Calculated properties

crystal; space group; functional; result
In3AsS2; Immm; r²SCAN; resistivity times mean free path along worst axis 25.5 ×10⁻¹⁶ Ω m²
monoclinic Al2GaY2; #12; r²SCAN; "magnetisation 0.063 T; spin polarisation at Fermi level -17 %"
rhombohedral Fe8MgSc3; #160; r²SCAN; "field gradient Vzz (Mg) 0.05 ×10²¹ V/m²; field gradient's asymmetry (Mg) 0.00; quadrupole coupling size (Mg) 0.251 MHz; highest NQR line (Mg) 0.075 MHz"
CsSrAsCl6; P312; r2SCAN+rVV10; "nearest neighbours (As–Cl) 2.51 Å; nearest neighbours (Sr–Cl) 2.87 Å; nearest neighbours (Cs–Cl) 3.43 Å"